Calculated properties

| crystal | symmetry | case | functional | remark | result |
|---|---|---|---|---|---|
| V_O near an interface of HfO2/SiO2/Si(001) | - | 1.6 Å into the amorphous SiO2 from interface 2, the first interface of SiO2 with HfO2, at a site bonded to 2 Si, Fermi level at the VBM of Si, against O2 molecules | HISS | one site in one model; not checked against measurements | formation energy (charge 0) 5.59 eV |
| K3Au5Pb | Imma, No. 74 | r²SCAN geometry, a < c < b setting | r²SCAN + SOC + Boltzmann transport with a constant mean free path | the same calculation in r2SCAN missed its lab check; so anisotropic that a polycrystal's value can lie far from the mean | apparent carrier density from the size of the mean Hall coefficient at 295 K 0.162 ×10²² cm⁻³; Hall mobility at 295 K per nm of mean free path 7.09 cm²/(V s) |
| 2H-WSe2 | P6_3/mmc, No. 194 | substitutional Sb impurity at the W site | r²SCAN+rVV10 with HSE06 band edges | a charge may not be stable; this method missed its lab check | transition level above valence band (-1/-2) 1.38 eV; transition level below conduction band (-1/-2) 0.12 eV |
| the transition state of the gas-phase reaction Zr(N(CH3)2)4 + SiH3NHSiH3 → Zr(N(SiH3)2)(N(CH3)2)3 + HN(CH3)2 | - | singlet path; second reactant: a molecular model of an imide bridge; surface modeled: silicon nitride | ωB97X-D3(BJ) | - | Zr-N distance (breaking bond) 2.22 Å; Zr-N Mayer bond order (breaking bond) 0.61; H-N distance (breaking bond) 1.20 Å; H-N Mayer bond order (breaking bond) 0.53; Zr-N distance (forming bond) 2.43 Å; Zr-N Mayer bond order (forming bond) 0.37 |
| zinc-blende GaAs | F-43m | interstitial W, neutral | PBEsol (partly with r²SCAN force constants) + T-matrix and Boltzmann transport | the same calculation in r2SCAN missed its lab check; from a small supercell, whose images affect the defect strongly; the force constants are rough | threshold defect concentration (lowering the lattice thermal conductivity at 300 K by 10%) 3e+18 cm⁻³; threshold defect concentration (lowering the lattice thermal conductivity at 300 K by 50%) 5.8e+19 cm⁻³ |
| La(Hf) substitutional point defect at the 180° domain wall with (100) wall plane in FE orthorhombic Pca2_1 Hf0.5Zr0.5O2 | - | wall preserving the tetragonal pattern and polar-layer registry, alternating cation layers stacked along c, defect of charge -1 at (0, 0, 0) in the nonpolar parent cell, one per 51 Å² of wall | r²SCAN+rVV10 | not checked against measurements; the fixed cell favours places midway through a step; uncorrected for its images' field, which can attract the wall | binding energy to the wall (positive if they attract) 0.067 eV |
| adsorbate-free AlN(10-10) | - | neutral Si atom on Al's site, periodic surface cell, 1.23 nm² | r²SCAN+rVV10 | - | Bader charge of the Si atom (in the top atomic layer) 2.32 e; Bader charge of the Si atom (in the second atomic layer) 3.17 e; Bader charge of the Si atom (in the third atomic layer) 3.15 e; Bader charge of the Si atom (in the fourth atomic layer) 3.15 e; Bader charge of the Si atom (in the sixth atomic layer) 3.15 e |
| gas-phase dissociative electron attachment e⁻ + Hf(MeCp)2(OMe) → Hf(MeCp)(OMe) + MeCp⁻ | - | - | B2GP-PLYP-D3(BJ)//ωB97X-D3(BJ) | not checked against measurements | thermochemical threshold energy at 0 K 2.91 eV |
| loss of one H atom from adsorbed CH3CH to the Mo(110) surface, leaving CH3C* and H* | - | - | rev-vdW-DF2 | - | C-H distance in the transition state (breaking bond) 1.47 Å; magnitude of the transition state's imaginary frequency (rigid slab) 803 cm-1; net Bader charge on the adsorbate in the transition state -0.90 e; zero-point correction to the forward barrier -0.09 eV |
| O vacancy with added S near the amorphous HfO2/amorphous In2O3 interface | - | d_int = 2.0 Å (in a-HfO2, from interface #1) | HSE06 | one site in one model; a lower structure may be missing; not checked against measurements | passivation reaction energy (negative if exothermic) exchanging atoms with orthorhombic S8 (Fermi level at mid-gap of amorphous In2O3) -1.62 eV; passivation reaction energy (negative if exothermic) from H2S, releasing H2 (Fermi level at mid-gap of amorphous In2O3) -1.19 eV |
| ZnO | P63mc | slip by 1/3[-12-10] on (10-10), between atomic planes 1.87 Å apart, with 10×10²⁰ free electrons per cm³ | LDA on r²SCAN geometries | not checked against measurements | unstable stacking fault energy (relaxed only along the normal) 1130 mJ/m² |
| strontium and tantalum co-doped tetragonal-phase ZrO2 (P42/nmc), at 3.12% and 6.25% of cation sites, respectively | - | zero stress, one Zr29Ta2SrO64 special quasirandom structure (SQS) | r²SCAN+rVV10 | not checked against measurements | mean optical permittivity 5.09 |
| dissociative electron attachment to gas-phase GeH2F2 yielding H⁻ and GeHF2 | - | - | PBE0-D3(BJ)//ωB97X-D3(BJ) | not checked against measurements | thermochemical threshold energy at 0 K 2.81 eV |
| P_S + V_S (same atomic plane) in a free-standing 2H-WS2 ML | - | - | HSE06 | a lower bound, as the guest's own compounds aren't counted; not checked against measurements | formation energy when neutral (W-rich, with P from black P) 2.38 eV; formation energy when neutral (S-rich, with P from black P) 5.12 eV |
| clean TiN(100) surface | - | reaction toluidine → C7H8N* + H* (by C-H scission, on the surface's metal atoms; toluidine = p-toluidine), supercell area 1.16 nm², p_gas = 10 Pa | transition-state theory on optB88-vdW//r²SCAN+rVV10 | r2SCAN+rVV10 missed its lab check on sticking probabilities; assumes that the H is carried off | log10 of the net rate per site in s⁻¹, ignoring competing reactions (150 °C) -4.3; log10 of the net rate per site in s⁻¹, ignoring competing reactions (250 °C) -1.8; log10 of the net rate per site in s⁻¹, ignoring competing reactions (350 °C) -1.6; log10 of the net rate per site in s⁻¹, ignoring competing reactions (450 °C) -1.5 |
| C replacing one S atom in an isolated Janus MoSSe monolayer of 2H type | - | - | r²SCAN+rVV10 | not checked against measurements | formation energy when neutral (from graphite and α-S) 3.87 eV |
| zinc-blende Ge0.5Si0.5 | - | substitutional Re impurity at the Si site | DD-RSH-CAM | - | lowest stable charge -1 e |
| Si(CH3)3(N(CH3)2)* on W(110) | - | - | rev-vdW-DF2 | - | zero-point energy change on adsorption 0 eV; net Bader charge on the adsorbate -0.07 e; work function change on adsorption (one adsorbate per 1.14 nm²) -1.35 eV; highest harmonic wavenumber of the adsorbate 3027 cm-1 |
| amorphous InGaZnO4 (cooled at 3 K/ps) | - | Ga atom (bonded to 4 O at 1.80 to 1.91 Å), defect-free, quenched sample 1 | r2SCAN | such values missed their lab check; a learned potential made the glass | quadrupole coupling C_Q of ⁷¹Ga 24.3 MHz; field-gradient asymmetry η 0.40 |
| short-circuited metal-insulator-metal stack (metal: Pt(111), insulator: wurtzite Zn0.67Mg0.33O(0001)) | - | 8 cation monolayers, chemically ordered with zigzag rows of the minor cation, single-domain state, abrupt contacts to fcc Pt strained onto the film | r²SCAN+rVV10 | not checked against measurements | out-of-plane zero-field polarization of the structure in the film's middle (counted from the layered hexagonal structure) 84.2 μC/cm²; electric displacement field in the film's middle 85.4 μC/cm²; out-of-plane strain in the film's middle (relative to the bulk at the same in-plane lattice) 0.2 %; mean out-of-plane polar cation-anion offset in the bulk 0.61 Å |
| wurtzite AlN with Sc on 16.7% of the cation sites | - | (0001) film at -2% biaxial strain, one quasi-random Al40Sc8N48 cell | r²SCAN+rVV10 | not checked against measurements | static permittivity perpendicular to c (at fixed strain) 8.39; static permittivity along c (at fixed strain) 10.17 |
| 2H-MoSe2 (P63/mmc) with Cl on 2.08% of the Se sites (6.7×10²⁰ cm⁻³) | - | bulk layered crystal, periodic array of neutral dopants, at the undoped r2SCAN+rVV10 lattice, site symmetry 3m | r²SCAN+rVV10 | not checked against measurements | mean nearest-neighbor distance of Cl 2.501 Å; displacement of Cl from the lattice site 0.07 Å; mean nearest-neighbor distance of the replaced atom in the undoped host 2.530 Å |
| Si(001) surface with a 2×1 surface unit cell and Cl termination | - | neutral Ga atom on Si's site, periodic surface cell, 2.36 nm² | RPBE//r²SCAN+rVV10 | r2SCAN+rVV10 missed its lab check | segregation energy from the ninth atomic layer to the top atomic layer (negative if favourable) -0.19 eV; segregation energy from the ninth atomic layer to the second atomic layer (negative if favourable) -0.05 eV; segregation energy from the ninth atomic layer to the third atomic layer (between the dimer rows) (negative if favourable) -0.20 eV; segregation energy from the ninth atomic layer to the third atomic layer (under a dimer row) (negative if favourable) 0.07 eV; segregation energy from the ninth atomic layer to the fourth atomic layer (between the dimer rows) (negative if favourable) -0.11 eV; segregation energy from the ninth atomic layer to the fourth atomic layer (under a dimer row) (negative if favourable) 0.08 eV |
| CH3* on Al/Rh-terminated RhAl(110) | - | - | detailed balance with unit sticking on optB88-vdW//rev-vdW-DF2 | the same calculation in rev-vdW-DF2 missed its lab check on binding energies | log10 of the desorption rate constant in s⁻¹ (200 °C) -2.2; log10 of the desorption rate constant in s⁻¹ (300 °C) 1.0; log10 of the desorption rate constant in s⁻¹ (400 °C) 3.3 |